DFT results

According to ωB97M-V with measured sublimation enthalpies and rev-vdW-DF2's formation energy of the solid, the reaction Al(CH3CH(CH2)CH3)3(g) + Ti(N(CH3)2)3Cp(g) → TiAl(s) + 5 CH3C(CH2)CH3(g) + 3 HCN(g) + 7/2 H2(g) (remark: this method missed its lab check) has a ΔrH(298 K) of 6.19 eV.

At the ωB97M(2) with measured sublimation enthalpies level, the reaction Mo(N(CH3)2)4(g) + 0.3429 CH3CH2I(g) + 4/5 H2(g) → Mo(s) + 24/7 HN(CH3)2(g) + 0.3429 CH2CHI(g) + 2/7 C2H6(g) + 4/7 HCN(g) (remark: the same calculation in ωB97M-V missed its lab check) shows a ΔrH(298 K) of -0.78 eV.

At the CCSD(T) with measured sublimation enthalpies and rev-vdW-DF2's formation energy of the solid level, the reaction Ir(CH2CHCH2)3(g) + 3/2 Al(CH3)2Cl(g) → IrAl(s) + 1/2 AlCl3(g) + 3 CH3CHCH2(g) + 3/2 C2H2(g) + 3/2 H2(g) shows a ΔrH(298 K) of 0.80 eV.

According to ωB97M(2) with measured sublimation enthalpies and rev-vdW-DF2's formation energy of the solid, the reaction MoOCl4(g) + 5 SiH4(g) → MoSi2(s) + 2 SiCl2(g) + SiO(g) + 10 H2(g) (remark: the same calculation in ωB97M-V missed its lab check) has a ΔrH(298 K) of -1.03 eV.